Computed values

Task: estimate the B3LYP-D4/C-PCM result for the first transition state in the aqueous cleavage of the Ge-O bond of Ge(OH)2F-OSiH3 (a cluster model of SiGe's oxide) by water (3 further explicit waters, in pure water, associative path; at this point: Ge-O forms).
Answer: length of the Ge–O bond to the leaving group 1.750 Å, magnitude of the imaginary vibrational frequency 44 cm^-1, interatomic distance r(Ge-O) for the developing bond 3.222 Å and angle between the forming bond and the leaving-group bond 75 degrees

Q: What does B3LYP-D4/C-PCM give for the fourth intermediate in the aqueous cleavage of the Ge-O bond of GeF3-OGe(OH)3 (a cluster model of GeO2) by HCl (3 further explicit waters, etchant at 1 mol/L, its parts already together, associative path; at this point: adduct)?
A: The length of the Ge–O bond to the leaving group is 2.065 Å, the Ge-Cl bond length (entering group) is 2.257 Å and the ∠(new bond, bond to LG) is 178 degrees.